Computed values

1. orthorhombic LiGe₂N₃ (010) (Cmc2₁), LiGe₂N₂ termination above N, from the bulk band edges: HSE06 electron affinity (EA) 2.36 eV
2. GaAlO3 (Pna21), O vacancy, site 4a at 0.15 0.83 0.82: r2SCAN with HSE06 band edges (remark: further charges may be stable) PL band width W(300 K) for hole capture by the +1 state 0.81 eV
3. h-boron nitride, W-on-B substitution: r2SCAN+rVV10 with HSE06 band edges PL band width W(300 K) for hole capture by the 0 state 0.63 eV
4. monoclinic calcium arsenide CaAs₂ (102̄) (P2₁/m), As termination above Ca, As and As: r2SCAN azimuthally averaged tensile surface stress 1.1 N/m
5. hexagonal Sm-Mg-Pt compound SmMgPt (P6̄2m), neutral Mg vacancy defect, Mg-rich chemical potentials: r2SCAN unrelaxed defect formation energy 1.59 eV, net magnetic moment change without the 4f contribution 0.0 μ_B
6. wolframite-type NiMoO4 (P2/c), neutral Mo vacancy, Mo-rich: r2SCAN+U total magnetic moment change ΔM 0.0 μ_B
7. CrZrF6 (I4/mmm), neutral Cr vacancy, Cr-rich: r2SCAN+U formation enthalpy 1.95 eV
8. orthorhombic Ba-Pt-Zn compound Ba₂PtZn₃ (001) (Fmmm), 2 Ba termination above 2 Zn: r2SCAN work function φ 2.19 eV
9. GdTi₀.₂₅Sc₀.₇₅O₃ (Pnma), random alloy: r2SCAN+U average volume per atom 12.3 Å³ per atom
10. monoclinic scandium gallium nitride ScGa₇N₈ (Cm), neutral Sc vacancy defect, Sc-rich chemical potentials: r2SCAN formation enthalpy 9.33 eV
11. Mo₀.₉₅Mn₀.₀₅Te₂ (P6₃/mmc), random alloy: HSE06 calculated bandgap energy 0.72 eV
12. Zr3Mn2Ga6 (Pmmn), neutral Zr vacancy, site 2a at 0.25 0.25 0.23, Zr-rich: r2SCAN formation enthalpy 2.32 eV